Calculated properties

| Formula | Space group | Functional | Result |
|---|---|---|---|
| rhombohedral Y<sub>8</sub>CAs<sub>3</sub>Se<sub>3</sub> | R-3m | r²SCAN+rVV10 | EFG V<sub>zz</sub> (C) -0.14 ×10²¹ V/m²; C quadrupolar asymmetry parameter η<sub>Q</sub> 0.00; EFG V<sub>zz</sub> (As) -1.68 ×10²¹ V/m²; As quadrupolar asymmetry parameter η<sub>Q</sub> 0.54; As NQCC (absolute value) 12.6 MHz; frequency of the uppermost As NQR line 6.61 MHz |
| hexagonal Mn<sub>4</sub>ZnGeN<sub>2</sub> | P-6m2 | r2SCAN meta-GGA | EFG V<sub>zz</sub> (Zn) -5.87 ×10²¹ V/m²; Zn quadrupolar asymmetry parameter η<sub>Q</sub> 0.00; Zn NQCC (absolute value) 17.3 MHz; frequency of the uppermost Zn NQR line 5.19 MHz; EFG V<sub>zz</sub> (Ge) -15.4 ×10²¹ V/m²; Ge quadrupolar asymmetry parameter η<sub>Q</sub> 0.39 |
| orthorhombic ScZrNiRu | Pmmm | r2SCAN meta-GGA | EFG V<sub>zz</sub> (Sc) -1.69 ×10²¹ V/m²; Sc quadrupolar asymmetry parameter η<sub>Q</sub> 0.87; Sc NQCC (absolute value) 8.98 MHz; frequency of the uppermost Sc NQR line 1.77 MHz; EFG V<sub>zz</sub> (Zr) 3.77 ×10²¹ V/m²; Zr quadrupolar asymmetry parameter η<sub>Q</sub> 0.18 |
| Ag2GeSiSe4 | Pmn21 | r²SCAN+rVV10 | EFG V<sub>zz</sub> (Ag) 4.08 ×10²¹ V/m²; Ag quadrupolar asymmetry parameter η<sub>Q</sub> 0.87; EFG V<sub>zz</sub> (Ge) -7.15 ×10²¹ V/m²; Ge quadrupolar asymmetry parameter η<sub>Q</sub> 0.37; Ge NQCC (absolute value) 33.9 MHz; frequency of the uppermost Ge NQR line 5.58 MHz |
| tetragonal Sr<sub>2</sub>Sn<sub>2</sub>Bi | P4/mbm | r²SCAN+rVV10 | EFG V<sub>zz</sub> (Sr) 4.34 ×10²¹ V/m²; Sr quadrupolar asymmetry parameter η<sub>Q</sub> 0.75; Sr NQCC (absolute value) 32.0 MHz; frequency of the uppermost Sr NQR line 5.08 MHz; EFG V<sub>zz</sub> (Sn) -17.8 ×10²¹ V/m²; Sn quadrupolar asymmetry parameter η<sub>Q</sub> 0.25 |
| monoclinic NaAl(AsO<sub>4</sub>)F | C2/c | r2SCAN meta-GGA | EFG V<sub>zz</sub> (Na) 1.38 ×10²¹ V/m²; Na quadrupolar asymmetry parameter η<sub>Q</sub> 0.25; Na NQCC (absolute value) 3.47 MHz; frequency of the uppermost Na NQR line 1.75 MHz; EFG V<sub>zz</sub> (Al) 1.69 ×10²¹ V/m²; Al quadrupolar asymmetry parameter η<sub>Q</sub> 0.44 |
| monoclinic Na<sub>3</sub>MnNp<sub>2</sub>Se<sub>6</sub> | C2/m | r²SCAN+rVV10 | EFG V<sub>zz</sub> (Mn) 0.44 ×10²¹ V/m²; Mn quadrupolar asymmetry parameter η<sub>Q</sub> 0.25; Mn NQCC (absolute value) 3.54 MHz; frequency of the uppermost Mn NQR line 1.05 MHz |
| rhombohedral V<sub>7</sub>Ni<sub>6</sub> | R-3m | r2SCAN meta-GGA | EFG V<sub>zz</sub> (Ni) 0.81 ×10²¹ V/m²; Ni quadrupolar asymmetry parameter η<sub>Q</sub> 0.48; Ni NQCC (absolute value) 3.17 MHz; frequency of the uppermost Ni NQR line 1.64 MHz |
| orthorhombic Mg<sub>6</sub>Ga<sub>5</sub>Al | Immm | r2SCAN meta-GGA | EFG V<sub>zz</sub> (Al) -0.49 ×10²¹ V/m²; Al quadrupolar asymmetry parameter η<sub>Q</sub> 0.00; Al NQCC (absolute value) 1.74 MHz; frequency of the uppermost Al NQR line 0.521 MHz |
| orthorhombic LaPTe | Pnma | r²SCAN+rVV10 | EFG V<sub>zz</sub> (Te) 6.50 ×10²¹ V/m²; Te quadrupolar asymmetry parameter η<sub>Q</sub> 0.70 |
| orthorhombic Ta<sub>5</sub>FeRu<sub>6</sub> | Immm | r2SCAN meta-GGA | EFG V<sub>zz</sub> (Fe) 4.44 ×10²¹ V/m²; Fe quadrupolar asymmetry parameter η<sub>Q</sub> 0.21 |
| Sr3In3Ga | C2/m | r2SCAN meta-GGA | EFG V<sub>zz</sub> (Ga) 1.90 ×10²¹ V/m²; Ga quadrupolar asymmetry parameter η<sub>Q</sub> 0.85; Ga NQCC (absolute value) 7.87 MHz; frequency of the uppermost Ga NQR line 4.38 MHz |
| orthorhombic Na<sub>2</sub>AcTcN<sub>4</sub> | Pmn2<sub>1</sub> | r2SCAN meta-GGA | EFG V<sub>zz</sub> (Tc) 4.92 ×10²¹ V/m²; Tc quadrupolar asymmetry parameter η<sub>Q</sub> 0.66; Tc NQCC (absolute value) 15.3 MHz; frequency of the uppermost Tc NQR line 2.46 MHz |
| tetragonal Mg<sub>2</sub>ZrPd<sub>9</sub> | P4/mmm | r2SCAN meta-GGA | EFG V<sub>zz</sub> (Mg) 0.10 ×10²¹ V/m²; Mg quadrupolar asymmetry parameter η<sub>Q</sub> 0.00; Mg NQCC (absolute value) 0.475 MHz; frequency of the uppermost Mg NQR line 0.143 MHz; EFG V<sub>zz</sub> (Zr) -0.73 ×10²¹ V/m²; Zr quadrupolar asymmetry parameter η<sub>Q</sub> 0.00 |
| monoclinic Cu<sub>8</sub>Ga<sub>2</sub>Si | C2/m | r2SCAN meta-GGA | EFG V<sub>zz</sub> (Ga) -1.77 ×10²¹ V/m²; Ga quadrupolar asymmetry parameter η<sub>Q</sub> 0.43; Ga NQCC (absolute value) 7.32 MHz; frequency of the uppermost Ga NQR line 3.77 MHz |
| tetragonal SrMnRuAs<sub>2</sub> | I-4m2 | r2SCAN meta-GGA | EFG V<sub>zz</sub> (Sr) -2.26 ×10²¹ V/m²; Sr quadrupolar asymmetry parameter η<sub>Q</sub> 0.51; Sr NQCC (absolute value) 16.7 MHz; frequency of the uppermost Sr NQR line 2.72 MHz; EFG V<sub>zz</sub> (Mn) 3.22 ×10²¹ V/m²; Mn quadrupolar asymmetry parameter η<sub>Q</sub> 0.64 |